Within r²SCAN molecular dynamics, the recoil ejection of W from the surface of (110) surface of tungsten, initially bare, with 7.1 oxygen atoms added per square nanometer (one trajectory following a 14.09 eV push of W directly away from the surface along its normal, 10 W-W and 2 W-O bonds holding it, 1.15 Å beneath the uppermost atom, 0.85 nm² cell at 0 K) is found to have a normal translational energy E_n of W at time 14.88 fs of 12.01 eV, a normal translational energy E_n of W at time 28.01 fs of 10.12 eV, a normal translational energy E_n of W at time 45.08 fs of 8.65 eV, a normal translational energy E_n of W at time 63.06 fs of 6.93 eV, a normal translational energy E_n of W at time 81.06 fs of 5.28 eV and a normal translational energy E_n of W at time 105.05 fs of 3.01 eV.